laitakarite (Bi4Se3) (space group R-3m)
functional: r²SCAN+D4
surface energy γ of the lowest-energy face in its most stable termination: 0.14 J/m²
work function of the most stable termination of the lowest-energy surface: 5.04 eV

scandium telluride Sc5Te4 (space group I4/m, no. 87)
functional: r²SCAN+rVV10
surface energy γ of the lowest-energy face in its most stable termination: 0.50 J/m²
work function of the most stable termination of the lowest-energy surface: 3.33 eV

scandium silver germanide ScAgGe (space group P-62m, no. 189)
functional: r²SCAN
surface energy γ of the lowest-energy face in its most stable termination: 1.33 J/m²

La3Ni2Ga3 intermetallic (space group C2/m, no. 12)
functional: r²SCAN
surface energy γ of the lowest-energy face in its most stable termination: 0.71 J/m²

titanium tin antimonide TiSnSb (space group Fddd, no. 70)
functional: r²SCAN+rVV10
surface energy γ of the lowest-energy face in its most stable termination: 0.99 J/m²
work function of the most stable termination of the lowest-energy surface: 4.41 eV

Sc2BiSe (space group R-3m)
functional: r²SCAN
surface energy γ of the lowest-energy face in its most stable termination: 0.45 J/m²
work function of the most stable termination of the lowest-energy surface: 3.54 eV

strontium hafnium nitride SrHf3N4 (space group P63/mmc, no. 194)
functional: r²SCAN
surface energy γ of the lowest-energy face in its most stable termination: 1.10 J/m²
work function of the most stable termination of the lowest-energy surface: 3.25 eV

TiAuAl2 intermetallic (space group P4/mmm, no. 123)
functional: r²SCAN
surface energy γ of the lowest-energy face in its most stable termination: 1.56 J/m²
work function of the most stable termination of the lowest-energy surface: 4.50 eV

Sc2AsSe (space group I41/amd, no. 141)
functional: r²SCAN
surface energy γ of the lowest-energy face in its most stable termination: 0.62 J/m²
work function of the most stable termination of the lowest-energy surface: 3.25 eV

Y2CoRu3 intermetallic (space group R-3m, no. 166)
functional: r²SCAN+rVV10
surface energy γ of the lowest-energy face in its most stable termination: 1.69 J/m²

sodium zirconium telluride NaZr3Te6 (space group P-3m1, no. 164)
functional: r²SCAN+rVV10
surface energy γ of the lowest-energy face in its most stable termination: 0.18 J/m²

Sc5Sb4Se (space group Immm, no. 71)
functional: r²SCAN
surface energy γ of the lowest-energy face in its most stable termination: 0.53 J/m²
work function of the most stable termination of the lowest-energy surface: 3.89 eV

barium lanthanum nitride BaLaN4 (space group C2, no. 5)
functional: r²SCAN
surface energy γ of the lowest-energy face in its most stable termination: 0.37 J/m²
work function of the most stable termination of the lowest-energy surface: 3.08 eV

beryllium zinc tin arsenide BeZnSn2As4 (space group I-4, no. 82)
functional: r²SCAN+rVV10
surface energy γ of the lowest-energy face in its most stable termination: 0.82 J/m²

Y3ZnGa2 intermetallic (space group P-3m1, no. 164)
functional: r²SCAN
surface energy γ of the lowest-energy face in its most stable termination: 1.15 J/m²

Zr3Al3C5 (space group P63/mmc)
functional: r²SCAN
surface energy γ of the lowest-energy face in its most stable termination: 1.66 J/m²
work function of the most stable termination of the lowest-energy surface: 4.34 eV